{"formula": "GaN", "case": "Zn-for-Ga substitution paired with a Mg-for-Ga substitution (Zn_Ga–Mg_Ga), charge 0, spin 1, about Cs symmetry, nucleus: Ga with 4 N at 1.94 to 1.95 Å, 4.91 Å from the atom with the most spin, mean of 2 alike", "xc": "hybrid DFT (HSE06)", "remark": "probably depends on the cell's size; the isotropic part lacks core polarization", "⁶⁹Ga isotropic hyperfine coupling [MHz]": -22.3, "b(⁶⁹Ga) (axial hf term, A∥ = a + 2b) [MHz]": 1.05}